First-principles data

Formula, Symmetry, System, Theory, Remark, Result
rhombohedral CuZrH₆, "R3̄m, rhombohedral", -, PET-MAD-S 1.6 (machine-learned potential), -, stiffness matrix element C11 202.7 GPa; stiffness matrix element C12 82.55 GPa; stiffness matrix element C13 49.75 GPa; stiffness matrix element C33 128.0 GPa; stiffness matrix element C44 -0.77 GPa
monoclinic GeSiN₂O, "Cc, monoclinic", under an applied pressure of 2 GPa, PBE, -, V/N 13.0 Å3/atom
WMoAl4, F222, -, SevenNet-l3i5 (machine-learned potential), -, enthalpy of formation -0.19 eV per atom
alpha-SnO, P4/nmm, -, optB88-vdW, -, stiffness matrix element C44 20.95 GPa; ν_H 0.263
monoclinic In₄Ga₃AlN₈, "Pm, monoclinic", sheared by +1.5% between the [001] and [010] axes, PBE, -, average electron effective mass 0.07 m_e
tetragonal YOs₂Si₂, "I4/mmm, tetragonal", -, revTPSS, -, DOS within ~0.2 eV of E_F 0.576 states/eV per atom
orthorhombic W₂MoReS₈, "Imm2, orthorhombic", uniaxially strained by -2.4% along [100], GFN1-xTB (tight binding), doubtful: it relaxed to a cell whose proportions differ from the given one's by over 8%, DOS within ~0.4 eV of E_F 0.229 states/eV per atom; strain energy per atom 4.282 meV/atom; uniaxial stress σ (positive in tension) -2.967 GPa
beta-TaNO, "P2₁/c, monoclinic", uniaxially strained by -0.75% along [100], LDA, -, longest O–neighbour distance in the first coordination sphere 2.146 Å; average lateral strain 0.210 %
cubic Pb₂Nb₂O₇, "Fd3̄m, cubic", -0.8% equibiaxial strain in (001), LDA, -, average electron effective mass 0.92 m_e
monoclinic CsRbLi₄Cl₆, "C2/m, monoclinic", +1% equibiaxial strain in (001), PBE, -, average electron effective mass 0.44 m_e
monoclinic Sr₂ZrRuO₆, "C2/m, monoclinic", -, PBE, -, minimum first-shell distance around O 2.000 Å; longest O–neighbour distance in the first coordination sphere 2.087 Å
tetragonal BaPbGe₂O₆, "P4/mmm, tetragonal", -, MACE-MPA-0 (machine-learned potential), -, Hill shear modulus 88.35 GPa; Young's modulus (Voigt–Reuss–Hill average) 223.1 GPa; stiffness matrix element C11 219.2 GPa; stiffness matrix element C12 123.7 GPa; stiffness matrix element C13 123.4 GPa; stiffness matrix element C33 231.5 GPa
monoclinic Ta₂O₅, "Cm, monoclinic", sheared by +3% between the [100] and [010] axes, LDA, doubtful: the differences between the cells may be largely numerical noise or rounding, average electron effective mass 2.26 m_e
orthorhombic HfZr₃O₈, "Pmm2, orthorhombic", -3% equibiaxial strain in (001), HSE06@PBE, -, calculated direct band gap 6.475 eV
ReTe2, -, sheet, PBEsol, -, lowest zone-center optical phonon frequency (negative if imaginary) 124.9 1/cm
ilmenite-type LiNbO3, R-3, -2.4% biaxial strain in the (0001) plane, PET-OMat-S (machine-learned potential), -, strain energy per atom 12.04 meV/atom; avg. in-plane stress (+ = tension) -7.184 GPa